Calculations on the reaction O-H* + HfCl4 → O-HfCl3* + HCl at a full inhibitor layer of methanethiol (bound by MeSH + OH* → CH3S* + H2O; 3.3 per nm²) on a-HfO2 slab with 6.7 surface OH per nm² (supercell area 1.19 nm², p_gas = 10 Pa) with transition-state theory on optB88-vdW//r²SCAN+rVV10 (remark: not checked against measurements; one patch of a glass that a learned potential made; with estimated vibrations) yield a log10(r_net / s⁻¹) per site at 150 °C, competing reactions neglected of 4.2, a log10(r_net / s⁻¹) per site at 250 °C, competing reactions neglected of 4.1 and a log10(r_net / s⁻¹) per site at 350 °C, competing reactions neglected of 4.1.

Calculations on the reaction Mo(CO)6 → Mo(CO)5* + CO* at a full inhibitor layer of acetic acid (bound by AcOH → C2H3O2* + ½ H2; 5.6 per nm²), less one molecule per cell, on clean TiN (100) facet (supercell area 1.78 nm², p_gas = 10 Pa) with transition-state theory on r²SCAN+rVV10 (remark: not checked against measurements; a higher saddle may lie on the way; the product can fall back, so it assumes a further step that takes 1 s; with estimated vibrations) yield a log10(r_net / s⁻¹) per site at 150 °C, competing reactions neglected of -10.2, a log10(r_net / s⁻¹) per site at 250 °C, competing reactions neglected of -11.3 and a log10(r_net / s⁻¹) per site at 350 °C, competing reactions neglected of -12.0.